First-principles data

| Crystal | Space group | Case | Theory | Remark | Result |
|---|---|---|---|---|---|
| GaAs | F4̄3m, #216 | As-site S in the core of the 90° As-core Shockley partial, Burgers vector 1/6⟨112⟩, line along ⟨110⟩, glide plane (111), core structure: glide set, with the double-period reconstruction, one defect per 16.0 Å of line | HSE06 on r²SCAN geometries | the same calculation in r2SCAN missed its lab check in Si; includes the potential of a charged line, which depends on the cell | binding energy to the dislocation (positive = attractive) for a mid-gap Fermi level, charge state -1 at the core and +1 in the bulk 0.70 eV; defect–dislocation binding energy for q = +1, positive for attraction 0.09 eV |
| polar orthorhombic (Pca21) Hf0.5Zr0.5O2 with Lu on 6.25% of the cation sites and compensating vacancies on 1.56% of the O sites | - | stress-free, one quasi-random Hf15Zr15Lu2O63 cell, uniform polarization reversal through the tetragonal structure | LDA | not checked against measurements | ferroelectric switching barrier 39.8 meV per formula unit; relative energy of the reversed state (initial state = 0, dopants not redistributed) 9.6 meV per formula unit; ½ΔP on switching, c-axis component 51.9 μC/cm2 |
| Al(CH3)2Br adsorbed on Al-terminated Al3Ta(110) | - | - | RPBE//rev-vdW-DF2 | the same calculation in rev-vdW-DF2 missed its lab check | adsorption energy E_ads (negative = bound) -0.65 eV; formation energy w.r.t. Al(s) + HBr(g) + CH₄(g) + H₂(g) -0.40 eV |
| thermal ALD of Ir on Ir(111) using Ir(Me-amd)(CO)₂ and N₂H₄ | - | doses: 10 Pa for 2 s then 100 Pa for 10 s, with 5 s purges, Me-amd: N,N'-dimethylacetamidinate | a mean-field microkinetic model on r²SCAN+rVV10//rev-vdW-DF2 (worse than guessing on published processes) | this model missed its lab check; the model has no sink for the precursor's carbon, so any that stays limits growth; self-limited growth; growth that counts as self-limited may still rise with the dose | net Ir gain per ALD cycle at a substrate temperature of 300 °C 6.6 atoms/nm² |
| [Ru(OH)₂(H₂O)₄]⁺(aq) | - | geometry: octahedral, multiplicity: 2 | ωB97M-V/SMD//B3LYP-D4 with no outer waters | - | Wiberg bond order of the Ru–hydroxide bond 0.69; minimum ruthenium–water Wiberg bond index 0.25; max Wiberg BO for Ru–aqua bonds 0.31 |
| amorphous In-Ga-Zn-O (In:Ga:Zn = 1:1:4) | - | O atom (bonded to 4 Zn; 3.36 Å from the defect) at interstitial H (charge -1; as H on metal; nearest metals Zn at 1.7 Å, Zn at 1.8 Å, Zn at 2.4 Å, Zn at 2.6 Å and Zn at 2.6 Å) | HSE06 on r²SCAN geometries | such values missed their lab check; a learned potential made the glass; usually not the lowest form at this charge | ¹⁷O C_Q -2.71 MHz |
| amorphous InGaZnO₄ | - | O atom (bonded to 2 In and 2 Zn; 2.97 Å from the defect) at an O vacancy holding one H (charge -1; as H on metal; the missing O was bonded to 1 In, 1 Ga and 1 Zn; nearest metals In at 1.8 Å, Zn at 1.9 Å, Ga at 2.1 Å, In at 2.7 Å and In at 3.5 Å) | LAK on r²SCAN geometries | such values missed their lab check; a learned potential made the glass; it may ionize in a larger cell; metals trap two of the electrons, and in HSE06 such forms are almost never as stable as charge +1 | ¹⁷O C_Q -2.75 MHz |
| breakdown of CH₂CC(C)CHCHC already adsorbed on Ni/Si-terminated NiSi(111) into CH₂CCCHCHC* and adsorbed C | - | - | RPBE//rev-vdW-DF2 | not checked against measurements; the surface itself rearranges | ΔE_r (each adsorbed species calculated separately) 0.30 eV |
| HCOOH adsorbed on TiN(111) terminated by a complete O layer on the sites of the next N layer | - | non-dissociative adsorption, θ = 1.08 nm⁻² | vdW-DF2 | not checked against measurements; an idealized termination; at best metastable, as a reacted form is lower in r2SCAN+rVV10; a bond of the surface opens | adsorption energy (negative if bound) -1.12 eV |
| amorphous SiO2 with 4.1 OH per nm² | - | MoO2Cl2 adsorbed on a full inhibitor layer of benzotriazole (bound by benzotriazole + OH* → C6H4N3* + H2O; 2.1 per nm²), less one molecule per cell,, 1.45 nm² cell | optB88-vdW//r²SCAN+rVV10 | not checked against measurements; a better pose may have been missed; one patch of a glass that a learned potential made; the reference layer relaxed to a lower form; the slab has a lower form | molecular adsorption energy (negative if bound) -0.79 eV |
| In on Se's site in free-standing monolayer 2H-WSe2 | - | - | HSE06 | - | lowest-energy charge state for a mid-gap Fermi level 0.00 e; highest thermodynamically stable charge state 1 e; q_min (stable charge states) -1 e |
| aqueous cleavage of the B-N bond of B(OH)2-NHBH2 (a cluster model of boron nitride) by H3PO4 | - | 3 additional explicit H₂O, etchant at 1 mol L⁻¹, associative reaction path | r²SCAN-D4/SMD//B3LYP-D4 | this method missed its lab check | Gibbs free energy of the third intermediate (adduct) relative to the separated reactants at 25 °C 50.0 kJ mol⁻¹; relative Gibbs free energy of transition state 4 at 25 °C (B–N bond cleavage and H transfer, separated reactants = 0) 64.1 kJ mol⁻¹; product-complex free energy at 25 °C, referenced to the free reactants 0.5 kJ mol⁻¹ |